First-principles data

## cesium potassium bromide (CsKBr2) [R-3m], neutral K vacancy defect, 28-atom cell
DFT-PBE results
mean outward displacement of first-shell atoms from the defect site: 0.291 Å
greatest distance moved by any host atom: 0.316 Å

## SiO2 (silicon dioxide) [P-1], neutral O vacancy defect (site 2 of 3), 36-atom cell
DFT-PBEsol results
mean outward displacement of first-shell atoms from the defect site: -0.334 Å
greatest distance moved by any host atom: 0.556 Å

## rock-salt lanthanum monoselenide [Fm-3m], neutral Se vacancy defect, 32-atom cell
DFT-r2SCAN results
mean outward displacement of first-shell atoms from the defect site: 0.015 Å
greatest distance moved by any host atom: 0.015 Å

## hafnium titanium tantalum silicide (HfTi2TaSi8) [Pm], neutral Si vacancy defect (site 2 of 8), 24-atom cell
DFT-r2SCAN results
mean outward displacement of first-shell atoms from the defect site: -0.053 Å
greatest distance moved by any host atom: 0.338 Å

## 6H-germanium carbide [P6_3mc], neutral antisite C on the Ge sublattice (site 1 of 3), 36-atom cell
DFT-PBE results
mean outward displacement of first-shell atoms from the defect site: -0.320 Å
greatest distance moved by any host atom: 0.322 Å

## GeSi2O6 [C2], neutral O vacancy defect (site 1 of 3), 36-atom cell
DFT-PBEsol results
mean outward displacement of first-shell atoms from the defect site: -0.314 Å
greatest distance moved by any host atom: 0.505 Å

## wurtzite cadmium sulphide [P6_3mc], neutral Cd vacancy defect, 36-atom cell
DFT-PBEsol results
mean outward displacement of first-shell atoms from the defect site: -0.117 Å
greatest distance moved by any host atom: 0.126 Å

## scandium gallium oxide (ScGa3O6) [Cm], neutral O vacancy defect (next to 1 Ga and 2 Sc), 30-atom cell
DFT-PBEsol results
mean outward displacement of first-shell atoms from the defect site: -0.215 Å
greatest distance moved by any host atom: 1.197 Å

## Mn2NiAuSb2 [R3m], neutral Mn vacancy (4-fold site), 24-atom cell
DFT-PBEsol results
mean outward displacement of first-shell atoms from the defect site: 0.020 Å
greatest distance moved by any host atom: 0.057 Å

## Zn6S2Se3Te [P3m1], neutral Se vacancy defect (site 1 of 3), 36-atom cell
DFT-r2SCAN results
mean outward displacement of first-shell atoms from the defect site: -0.320 Å
greatest distance moved by any host atom: 0.645 Å

## Zr2SeTe3 [P3m1], neutral Te vacancy defect (site 3 of 3), 24-atom cell
PBE+D3(BJ) results
mean outward displacement of first-shell atoms from the defect site: 0.332 Å
greatest distance moved by any host atom: 1.355 Å

## In2Al2PAs3 [R3m], neutral Al vacancy defect (next to 1 As and 3 P), 32-atom cell
DFT (LDA) results
mean outward displacement of first-shell atoms from the defect site: -0.540 Å
greatest distance moved by any host atom: 2.084 Å

## calcium platinum oxide (CaPtO3) [Cmcm], neutral O vacancy defect (4-fold site), 30-atom cell
DFT-PBE results
mean outward displacement of first-shell atoms from the defect site: -0.057 Å
greatest distance moved by any host atom: 0.161 Å

## ZnTe (zinc telluride) [I-4m2], neutral antisite Zn on the Te sublattice, under +1.2% of biaxial strain in the (001) plane, 32-atom cell
DFT-PBE results
mean outward displacement of first-shell atoms from the defect site: -0.069 Å
greatest distance moved by any host atom: 0.177 Å

## ZnSnAs2 [P3m1], neutral Zn vacancy, 36-atom cell
DFT-PBE results
mean outward displacement of first-shell atoms from the defect site: -0.169 Å
greatest distance moved by any host atom: 0.169 Å

## LiFeAs (lithium iron arsenide) [P4/nmm], neutral As vacancy defect, 24-atom cell
DFT-PBEsol results
remark: doubtful
mean outward displacement of first-shell atoms from the defect site: -0.182 Å
greatest distance moved by any host atom: 0.183 Å